According to B2GP-PLYP-D3(BJ)//ωB97X-D3(BJ), the gas-phase dissociative electron attachment e⁻ + Si(OMe)3(OtBu) → Si(OMe)2(OtBu) + OCH3⁻ (remark: not checked against measurements) has a thermochemical onset at 0 K of 3.83 eV.
According to CCSD(T)//ωB97X-D3(BJ), the gas-phase dissociative electron attachment e⁻ + MoF2(OH) → MoF(OH)⁻ + F (remark: not checked against measurements; a ground state's spin is unsure) has a thermochemical onset at 0 K of 4.47 eV.